* Ga4SeS3 in P3m1, +0.8% biaxial strain in the (0001) plane: PBE+D3 hole effective mass m<sub>h</sub>* harmonically averaged over directions 0.323 m_0
* Pb<sub>3</sub>ZrTi<sub>2</sub>O<sub>9</sub> in Cmm2, #35: r2SCAN+rVV10 hole effective mass m<sub>h</sub>* harmonically averaged over directions 0.593 m_0
* InAlSeTe in P3m1, #156: DFT (LDA) (remark: doubtful: the gap is so narrow that the bands may be inverted) hole effective mass m<sub>h</sub>* harmonically averaged over directions 0.318 m_0
* LaLuAl<sub>2</sub>O<sub>6</sub> in R32, #155, uniaxial strain ∥ [0001]: +2%: DFT-PBEsol hole effective mass m<sub>h</sub>* harmonically averaged over directions 1.721 m_0, strain energy 4.105 meV atom⁻¹, stress along the uniaxial loading direction (positive for tension) 6.579 GPa
* lithium thioindate in P3m1, #156: DFT-PBEsol hole effective mass m<sub>h</sub>* harmonically averaged over directions 0.797 m_0, Voigt–Reuss–Hill shear modulus 14.36 GPa, E<sub>VRH</sub> 38.10 GPa, C<sub>11</sub> 69.80 GPa, C<sub>12</sub> 35.77 GPa
* TiSi<sub>3</sub>O<sub>8</sub> in P3m1, #156, +4.5% (10-10) biaxial strain: DFT-r2SCAN hole effective mass m<sub>h</sub>* harmonically averaged over directions 1.420 m_0, mean biaxial stress (tension positive) 8.894 GPa
* Mo<sub>3</sub>WSe<sub>8</sub> in Imm2, #44: DFT (LDA) hole effective mass m<sub>h</sub>* harmonically averaged over directions 0.901 m_0
* Si<sub>3</sub>Ge<sub>3</sub>N<sub>8</sub> in Pm, #6, +1% (001) biaxial strain: DFT (LDA) hole effective mass m<sub>h</sub>* harmonically averaged over directions 1.153 m_0